We ran r²SCAN on ZrTa2Nb intermetallic (P4/mmm) and found that its minimum tantalum–niobium bond distance d_min is 2.82 Å and its minimum zirconium–tantalum bond distance d_min is 3.04 Å.

We ran r²SCAN on Fe (P63/mmc) and found that its first-neighbor distance r(Fe–Fe) is 2.56 Å.

We ran r²SCAN on BaSrMnCu2As2O2 (I4mm) and found that its minimum manganese–oxygen bond distance d_min is 2.05 Å, its minimum copper–arsenic bond distance d_min is 2.44 Å, its minimum strontium–oxygen bond distance d_min is 2.61 Å and its minimum barium–oxygen bond distance d_min is 2.80 Å.

We ran r²SCAN on Zr2PdCu3In2 (P-4m2) and found that its minimum copper–indium bond distance d_min is 2.77 Å, its minimum zirconium–copper bond distance d_min is 2.78 Å and its minimum zirconium–palladium bond distance d_min is 2.80 Å.

We ran r2SCAN+rVV10 on MgTeCl6 (C2/m) and found that its minimum magnesium–chlorine bond distance d_min is 2.48 Å and its minimum tellurium–chlorine bond distance d_min is 2.52 Å.

We ran r2SCAN+U on K4ZnPu3O12 (potassium zinc plutonium oxide) (Im-3m) and found that its minimum plutonium–oxygen bond distance d_min is 1.96 Å, its minimum zinc–oxygen bond distance d_min is 2.22 Å and its minimum potassium–oxygen bond distance d_min is 2.96 Å.

When C4H5ON2I (P-1) is calculated with r2SCAN+rVV10, the minimum hydrogen–nitrogen bond distance d_min is 1.01 Å, the minimum carbon–hydrogen bond distance d_min is 1.09 Å, the minimum carbon–nitrogen bond distance d_min is 1.32 Å, the minimum carbon–oxygen bond distance d_min is 1.34 Å, the first-neighbor distance r(C–C) is 1.36 Å and the minimum carbon–iodine bond distance d_min is 2.06 Å.

We ran r2SCAN+rVV10 on BaCaAuBi intermetallic (F-43m) and found that its minimum barium–gold bond distance d_min is 3.44 Å, its minimum barium–bismuth bond distance d_min is 3.44 Å and its minimum calcium–gold bond distance d_min is 3.44 Å.

We ran r²SCAN on Sc3AgO (Pm-3m) and found that its minimum scandium–oxygen bond distance d_min is 2.19 Å and its minimum scandium–silver bond distance d_min is 3.10 Å.

When KCuPuCl6 (potassium copper plutonium chloride) (P-1) is calculated with r2SCAN+U+rVV10, the minimum copper–chlorine bond distance d_min is 2.41 Å, the minimum plutonium–chlorine bond distance d_min is 2.62 Å and the minimum potassium–chlorine bond distance d_min is 3.07 Å.

When V2CuAl (P21/m) is calculated with r²SCAN, the minimum copper–aluminum bond distance d_min is 2.53 Å and the first-neighbor distance r(V–V) is 2.53 Å.

When Ba2Rh3InSn4 intermetallic (P-4m2) is calculated with r²SCAN, the minimum rhodium–tin bond distance d_min is 2.68 Å, the minimum indium–tin bond distance d_min is 2.85 Å and the minimum barium–tin bond distance d_min is 3.54 Å.

We ran r²SCAN on CePH (P6_3/mmc) and found that its minimum cerium–hydrogen bond distance d_min is 2.27 Å and its minimum cerium–phosphorus bond distance d_min is 2.91 Å.

We ran r²SCAN on CuMgSi2O6 (C2/c) and found that its minimum silicon–oxygen bond distance d_min is 1.58 Å, its minimum copper–oxygen bond distance d_min is 1.93 Å and its minimum magnesium–oxygen bond distance d_min is 1.96 Å.

We ran r²SCAN on Y2AgGa9 intermetallic (P4/mmm) and found that its minimum silver–gallium bond distance d_min is 2.83 Å, its first-neighbor distance r(Ga–Ga) is 2.83 Å and its minimum yttrium–gallium bond distance d_min is 2.99 Å.

We ran r²SCAN on V5Cr4 intermetallic (I4/mmm) and found that its minimum vanadium–chromium bond distance d_min is 2.50 Å.